First-principles data

amorphous multicomponent oxide with In, Ga and Zn cations in a mole ratio of 3:2:1, Zn atom (bonded to 4 O; 2.94 Å from the defect) at an O vacancy (charge +2; the missing O was bonded to 2 In, 1 Ga and 1 Zn; nearest metals In at 2.4 Å, In at 2.5 Å, Ga at 2.6 Å, Zn at 2.9 Å and Zn at 3.0 Å)
functional: r2SCAN
remark: such values missed their lab check; a learned potential made the glass
nuclear quadrupole coupling constant C_Q of ⁶⁷Zn: 27.4 MHz
EFG asymmetry parameter η: 0.62

uncovered (10-10) surface of hexagonal wurtzite-type ZnO, ordered monolayer of the thiol C6H5F9S (R-SH → RS* + H*, R = 1H,1H,2H,2H-perfluorohexyl, H* on a surface anion), 2.39 molecules per nm², 2 per cell
functional: optB88-vdW on rev-vdW-DF2 geometries
remark: not checked against measurements
energy change per molecule on reaction of the gas with the uncoated surface (negative if energy is released): -2.70 eV

bare, unpassivated (-111) surface of the monoclinic polymorph of ZrO2, C atom (bonded to 3 H and C; one of 6 alike) of intact adsorbed SiH2(NHtBu)2, coverage 0.75 per nm²
functional: r2SCAN ΔSCF on r2SCAN+rVV10 geometries
remark: not checked against measurements
core-level C 1s binding-energy shift (relative to C bonded to 3 H and C in gaseous SiH2(NHtBu)2): -0.35 eV
initial-state part of the C 1s shift (relative to C bonded to 3 H and C in gaseous SiH2(NHtBu)2): 0.66 eV
final-state (screening) part of the C 1s shift (relative to C bonded to 3 H and C in gaseous SiH2(NHtBu)2): -1.01 eV

reaction Ir(EtCp)(chd)* + H* → Ir(chd)* + EtCpH* on Ir(211) precovered with 5.5 H per nm², 1.82 nm² cell, EtCpH: 1-ethylcyclopentadiene, chd: 1,3-cyclohexadiene
functional: rev-vdW-DF2
remark: this method missed its lab check on clean surfaces' barriers; the clean surface's cell may differ in width; the clean surface's value is doubtful
TS energy shift, covered minus clean surface, gas-referenced: 1.21 eV